Compound, Space group, System, Functional, Valence band maximum below the vacuum level [eV]
SrGa2As2O7, Pnma, (010) face, r2SCAN meta-GGA, 6.56
Bi2SeS2, Pnma, (100) face, r2SCAN+D4, 5.70
CaCu2O2, I41/amd, (100) surface, r2SCAN meta-GGA, 3.97
β-gallium oxide hydroxide, Pmn21, (010) face, r2SCAN meta-GGA, 5.52
HP3-silicon(IV) sulfide, -, (110) face, r2SCAN meta-GGA, 7.03
Cd2Ge2As3N, C2, (101) face, r2SCAN meta-GGA, 5.20
AgHf2(PO4)3, R-3c, (01-12) face, r2SCAN meta-GGA, 7.09
Ba3Ga4O9, P-1, (100) face, r2SCAN meta-GGA, 4.76